{"formula": "dissociation of adsorbed SiHI3 into SiHI2* and I* on Si-terminated Mo5Si3(110)", "xc": "harmonic transition-state theory on r2SCAN+rVV10//rev-vdW-DF2", "remark": "the same calculation in rev-vdW-DF2 missed its lab check on barriers; it probably has a faster way to split; DFT didn't follow the whole path", "log10 of the forward rate constant in s⁻¹ at 200 °C": 10.0, "log10 of the forward rate constant in s⁻¹ at 300 °C": 10.4, "log10 of the forward rate constant in s⁻¹ at 400 °C": 10.7, "log₁₀(k_−1/s⁻¹), reverse step, per site with θ = 1 for each reacting adsorbate, T = 300 °C": -10.5, "log10 of the reaction probability per incident gas molecule at 300 °C": -0.1}
{"formula": "bare monoclinic HfO2(001)", "case": "surface O atom (bonded to 2 Hf, and to Si of the adsorbate; 0.3 Å above the adsorbate-free surface's top heavy atom) beside reacted Si2Cl6 (split into Cl4Si2 (on O) and 2 × Cl (on Hf)), coverage 0.95 per nm²", "xc": "r2SCAN+rVV10", "remark": "the surface is metastable, as it has a lower form; other products may be lower", "d_min(O–Hf) [Å]": 2.18, "O-Hf bond length (max) [Å]": 2.19, "bond length between surface O and adsorbate Si [Å]": 1.65}
{"formula": "V_N–2H complex near the interface of Si3N4 on the polar GaN faces", "case": "1.4 Å into the amorphous Si3N4 from interface 2, the N face, (000-1), of GaN against Si3N4", "xc": "DFT-HSE06", "remark": "one site in one model; the passivant doesn't stay bonded at the defect; not checked against measurements", "binding energy relative to 2 free H atoms (positive if bound), Fermi level at the VBM of GaN [eV]": 9.43, "binding energy w.r.t. 2 gas-phase H atoms (positive when bound), mid-gap Fermi level of GaN [eV]": 6.22}
{"formula": "nitrided SiO2 film on a 4H-SiC(11-20) substrate", "case": "Si atom (bonded to 1 H at 1.79 Å and 3 C at 1.83 to 1.86 Å; bonded to the added H; 3.9 Å into the 4H-SiC from the interface) at interstitial H (charge +1; 3.3 Å into the 4H-SiC from the interface) in a stack", "xc": "r2SCAN ΔSCF on HSE06 geometries", "remark": "atoms' shifts narrowly missed their lab check; one small model of the interface; the frozen core made Si's shifts 12% too large in test molecules", "Si 2p binding energy shift with respect to the same atom without the defect [eV]": 1.11}
{"formula": "zinc oxide", "case": "Ag_Zn–V_O pair, in its lowest form at each charge", "xc": "HSEsol", "remark": "not checked against measurements", "lowest eigenvalue of the elastic dipole tensor in charge state +2, with the Fermi level at the VBM (positive for lattice expansion) [eV]": 11.4, "intermediate principal component of the defect elastic dipole in charge state +2, Fermi energy at the valence-band maximum, positive for a defect that expands the host [eV]": 16.9, "highest principal component of the elastic dipole tensor, P_max (charge state +2, Fermi level at the valence band maximum, positive for expansion of the host) [eV]": 22.0}
{"formula": "Ni2Al3", "sg": "P-3m1", "case": "Cd diffusion by exchange with a vacancy, on Al's site, paired with a vacancy of Al, rich limits set by the pure elements or spontaneous vacancies, ignoring other compounds", "xc": "RPBE on r2SCAN geometries", "remark": "the same calculation in r2SCAN missed its lab check; an upper bound; diffusion in real samples may be far faster", "activation energy of diffusion with equilibrium vacancies, Ni-rich [eV]": 2.43, "activation energy of diffusion with equilibrium vacancies, Al-rich [eV]": 3.42}
{"formula": "H-terminated Ge(110) (one H per surface Ge atom)", "case": "etch step (*Ge)(*GeH)2Ge• + C2F6(g) → (*Ge)(*GeH)2GeF + CF3(CF2)(g) (the dangling bond taking F from C2F6), 1.36 nm² cell", "xc": "HSE06-D3(BJ)//r2SCAN+rVV10", "remark": "this method missed its lab check on barriers; semilocal DFT tends to lower or remove radicals' barriers", "activation barrier relative to the adsorbed reactants [eV]": 1.53, "E(TS) − E(separated reactants) [eV]": 1.36, "backward barrier from the surface-bound products [eV]": 1.05, "overall Ea (max. rise from any state to a later one, incl. desorption) [eV]": 1.53}
{"formula": "2-atom Zn cluster on the bare RuO2(110) surface", "case": "lowest form found, unreacted with the surface", "xc": "RPBE", "remark": "the same calculation in r2SCAN+rVV10 missed its lab check; the slab's magnetism may be an artefact", "energy gain per atom on clustering of isolated adatoms (positive if clustering is favourable) [eV]": 0.51, "single-atom removal energy, referenced to an isolated adatom on the surface [eV]": 1.03, "E/atom above the bulk metal [eV]": -0.28, "energy released per atom on forming the adsorbed cluster from free gas-phase atoms (positive if exothermic) [eV]": 1.02}
{"formula": "baddeleyite (zirconia)", "case": "point defect C_O, on the O site with 3 Zr neighbours at a mean 2.09 Å, net spin 1 μB at charge +1 and 0 μB at charge 0, in a metastable form at charge 0", "xc": "HSE06 + one-dimensional multiphonon theory", "remark": "one charge is never the lowest (negative U); other routes probably dominate; depends on where the coupling is taken; such values missed their lab check badly, and real capture can be far faster", "σn(T = 300 K) for direct multiphonon capture of an electron at a defect of charge +1 [cm²]": 2.5e-17, "σn(T = 150 K) for direct multiphonon capture of an electron at a defect of charge +1 [cm²]": 2.6e-17, "σn(T = 450 K) for direct multiphonon capture of an electron at a defect of charge +1 [cm²]": 3.3e-17, "nonradiative electron capture coefficient at 300 K, direct multiphonon emission, for a center initially in charge state +1 [cm³/s]": 1.7e-10, "Ea of the electron capture cross section around 300 K, defect initially in charge state +1 [eV]": 0.01}
{"formula": "a (001) superlattice of anatase TiO2 and HfO2", "case": "2 and 1 cation planes in turn, stress-free, space group C2/c", "xc": "r2SCAN+rVV10", "remark": "not checked against measurements", "effective coordination number of Hf": 5.8, "largest hafnium shift from the ideal position [Å]": 0.01, "largest oxygen shift from the ideal position [Å]": 0.15}
{"formula": "hydroxylated β-Ga2O3(010) with 5.8 terminal and 5.8 bridging OH/nm²", "case": "reaction OH* + NH3 → NH2* + H2O (surface group's replacement), 1.37 nm² cell", "xc": "transition-state theory on rev-vdW-DF2//r2SCAN+rVV10", "remark": "not checked against measurements; the barrier may be largely the molecule's release from another site; the products lie above the transition state", "log10(rate/s⁻¹) per free site from the gas at 1 Torr, 200 °C": 2.3, "log10(rate/s⁻¹) per free site from the gas at 1 Torr, 300 °C": 2.3, "log10(rate/s⁻¹) per free site from the gas at 1 Torr, 400 °C": 2.3, "lg(k/s⁻¹), adsorbed state → TS, at 100 °C": 0.9, "lg(k/s⁻¹), adsorbed state → TS, at 200 °C": 3.5, "lg(k/s⁻¹), adsorbed state → TS, at 300 °C": 5.1}
{"formula": "gas-phase protolysis TaH3Cp2 + HCOOH → TaH3(HCOO)Cp + CpH", "xc": "PW6B95-D3(BJ)//ωB97X-D3(BJ)", "remark": "the same calculation in ωB97M-V missed its lab check on activation energies; part of the path wasn't followed, so the barrier may be higher", "Δ‡H at 298 K (singlet PES, referenced to separated reactants) [kJ mol⁻¹]": 154.8}
{"formula": "initially bare TiN(100) slab with O in place of N at 2.8 per nm²", "case": "recoil ejection of Ti from the surface, kick along the outward normal to the Ti atom, which has 3 Ti-N and 2 Ti-O bonds to the surface and lies 0.22 Å below the highest atom, 0.71 nm² cell at 0 K, one trajectory after a recoil of 8.224 eV", "xc": "r2SCAN molecular dynamics", "restoring force on the titanium atom at t = 9.3 fs [eV/Å]": 2.13, "restoring force on the titanium atom at t = 19.67 fs [eV/Å]": 3.27, "restoring force on the titanium atom at t = 29.48 fs [eV/Å]": 3.41, "restoring force on the titanium atom at t = 43.69 fs [eV/Å]": 2.78, "restoring force on the titanium atom at t = 60.44 fs [eV/Å]": 1.39, "restoring force on the titanium atom at t = 82.9 fs [eV/Å]": 0.95}
{"formula": "H2 adsorbed on Al-terminated Al3Ta(110) precovered with 8.6 CH3 per nm²", "case": "1.4 nm² cell", "xc": "optB88-vdW//rev-vdW-DF2", "remark": "the same calculation in rev-vdW-DF2 missed its lab check on clean surfaces; the layer has a lower arrangement that the search missed", "energy of adsorption (negative = exothermic) [eV]": -0.08, "adsorption energy penalty vs. the clean surface (positive = weaker binding) [eV]": -0.01}
{"formula": "SiH4 on acac-precovered Mo(110) (1.7 acac/nm²)", "case": "1.75 nm² cell, acac: acetylacetonate", "xc": "r2SCAN+rVV10//rev-vdW-DF2", "remark": "the same calculation in rev-vdW-DF2 missed its lab check on clean surfaces; the layer rearranges into a higher form than its reference, and a lower one may exist; an adsorbed state may be short-lived; it may split as it lands; the search may have missed a lower arrangement of the layer", "energy of adsorption (negative = exothermic) [eV]": -2.66}
{"formula": "the gas-phase dissociation SeH(NiPr2) → SeH + NiPr2", "xc": "r2SCAN-D4//ωB97X-D3(BJ)", "remark": "not checked against measurements", "BDE at 0 K [eV]": 1.71}